Calculations on CaPtAl4 (space group Pmma) with r2SCAN meta-GGA yield an absorption of a small sphere in water (400 to 700 nm) of 8.7 μm²/μm³ and an absorption of a small sphere in water (700 to 1350 nm) of 2.4 μm²/μm³.
With r²SCAN+rVV10, we obtain for Cs3Hg2CdBr9 (space group P-3m1) a mean Bader charge (Cs) of 0.87 e, a mean Bader charge (Hg) of 0.78 e, a mean Bader charge (Cd) of 1.08 e and a mean Bader charge (Br) of -0.58 e.
With r²SCAN+rVV10, we obtain for Zn2P2S6 (space group C2/m) a bulk over shear modulus of 1.73, a longitudinal sound speed of 4.45 km/s, a transverse sound speed of 2.54 km/s, a mean sound speed of 2.82 km/s, a Debye temperature of 311 K and a minimum lattice thermal conductivity of 0.72 W/(m K).
Calculations on AgHgI3 (space group C2/m) with r²SCAN+rVV10 yield a mean Bader basin volume (Ag) of 23.7 Å³, a mean Bader basin volume (Hg) of 28.0 Å³ and a mean Bader basin volume (I) of 44.0 Å³.
Calculations on Ta3ZnN (space group Cmcm, orthorhombic) with r2SCAN meta-GGA (remark: metallic, and in good metals electrons carry most of the heat) yield a bulk over shear modulus of 2.30, a longitudinal sound speed of 5.14 km/s, a transverse sound speed of 2.69 km/s, a mean sound speed of 3.01 km/s, a Debye temperature of 371 K and a minimum lattice thermal conductivity of 1.0 W/(m K).
With r2SCAN meta-GGA, we obtain for LaBeThN3 (space group P21/m, monoclinic) an energy above hull of 47 meV/atom, a cohesive energy of 6.19 eV/atom, a density of 7.69 g/cm³ and a formation energy with spin-orbit coupling of -1.520 eV/atom.
Calculations on Tl3CoBr5 (space group I4/mcm, tetragonal) with r²SCAN+U+rVV10 yield a volume of 30.8 Å³/atom.
Calculations on CaRuGe3 (space group P63/mmc, hexagonal) with r2SCAN meta-GGA yield an elastic constant (C11) of 168 GPa, an elastic constant (C12) of 117 GPa, an elastic constant (C13) of 51.3 GPa, an elastic constant (C33) of 186 GPa and an elastic constant (C44) of 58.1 GPa.
With r2SCAN meta-GGA, we obtain for barium chromate (space group Pnma, orthorhombic) an electron density of states mass of 11 m_e, an effective density of conduction states at 300 K of 9.4e+20 per cm³, a distance to the next conduction band of 0.00 eV, a hole mass of 5.1 m_e, a hole density of states mass of 9.7 m_e and an effective density of valence states at 300 K of 7.6e+20 per cm³.
Calculations on Na2MgPdH6 (space group P4/mmm) with r2SCAN meta-GGA yield an electrons per atom (filled shells, Pd 4d) of 9.2, a band centre from the Fermi level (filled shells, Pd 4d) of -4.33 eV, an electrons per atom (filled shells, H 1s) of 1.5 and a band centre from the Fermi level (filled shells, H 1s) of -5.26 eV.
With r²SCAN shifted to the HSE06 gap + SOC, we obtain for BaH2At (space group Fmmm) an onset of direct absorption at 1 per μm of 3.80 eV, a computed onset above band gap of 0.51 eV, an onset of direct absorption at 10 per μm of 4.04 eV, a direct absorption at 589 nm of 0.00 per μm and an efficiency of an ideal solar cell 0.5 μm thick by direct absorption of 0.4 %.
With r²SCAN+rVV10, we obtain for RbAgPuSeS2 (space group P21/m, monoclinic) a states at the Fermi level per eV per atom of its element (Ag 4d) of 0.067, a states at the Fermi level per eV per atom of its element (Pu 6d) of 0.050, a states at the Fermi level per eV per atom of its element (Pu 5f) of 1.49, a states at the Fermi level per eV per atom of its element (Se 4p) of 0.25 and a states at the Fermi level per eV per atom of its element (S 3p) of 0.031.